Calculated properties

PBEsol gives Pb$_2$FeHgO$_4$ (space group P4/mmm, #123) a D$_{calc}$ of 9.135 g/cc, a mean nearest-neighbor separation of 2.186 Å, a unit-cell parameter a of 3.752 Å, a c lattice constant of 9.487 Å and an avg. NN distance at the Fe site (4 neighbors) of 1.867 Å. PBEsol predicts that Nb$_3$ZrO$_8$ (space group Cmmm, #65) (remark: doubtful) has a density of states within about 0.4 eV of the Fermi energy of 0.819 states/eV per atom. BLYP gives BaTaO$_3$ (space group Pm$\bar{3}$m, #221) a density of states within about 0.2 eV of the Fermi energy of 0.261 states/eV per atom, an arithmetic mean of the Voigt and Reuss shear moduli of 87.34 GPa, a Young's modulus (Voigt–Reuss–Hill average) of 222.9 GPa, a c$_{11}$ of 311.5 GPa, a c$_{12}$ of 93.22 GPa and a c$_{44}$ of 75.21 GPa. SevenNet-l3i5 (machine-learned potential) gives Ta$_2$NbN$_3$ (space group P$\bar{6}$2m, #189) (+3% strain along the [0001] axis, no transverse cell relaxation) a strain energy of 17.86 meV atom⁻¹ and a uniaxial normal stress (compression negative) of 16.28 GPa. r²SCAN predicts that Cs$_3$KMn$_2$F$_{12}$ (space group P$\bar{4}$m2, #115) has a magnetization M of 0.3 Bohr magnetons per atom. PBEsol predicts that NbSiC$_2$ (space group P3m1, #156) has a ΔE$_f$ of 0.0 eV atom⁻¹. SevenNet-l3i5+D3(BJ) (machine-learned potential) predicts that In5P2As3 (space group R3m) has a ΔE$_f$ of -0.2 eV atom⁻¹. PBEsol gives TiVO4 (space group Pc) (-1.5% uniaxial strain along [010]) a magnetization M of 0.2 Bohr magnetons per atom. PBEsol predicts that ordered Sn$_{0.5}$Ge$_{0.5}$ (space group Imm2, #44) (+2.4% isotropic strain within the (100) plane) has a longest center-to-vertex distance in the Ge coordination polyhedron of 2.687 Å and a strain perpendicular to the (100) plane of -1.937 %. PBE+D3(BJ) gives bismuth(III) selenide (space group Pnma, #62) (-4.5% (010) biaxial strain, out-of-plane dimension fixed) an effective mass of electrons of 0.22 m_e. When unstrained Bi2Se3 (R-3m) is measured, the electron mass is 0.16 m_e (density-of-states, from transport, extrapolated to band edge). SevenNet-0 (machine-learned potential) gives GaAlBAs$_3$ (space group P3m1, #156) (-0.8% isotropic strain within the (0001) plane) (remark: without LO-TO splitting) a highest phonon wavenumber at q = 0 (without LO–TO splitting) of 533 1/cm. vdW-DF gives HfVO$_4$ (space group R$\bar{3}$m, #166) a density of states within about 0.2 eV of the Fermi energy of 0.509 states/eV per atom, a near-E$_F$ spin polarization of 100 % and a highest spin magnetic moment among all atomic sites of 1.069 μB.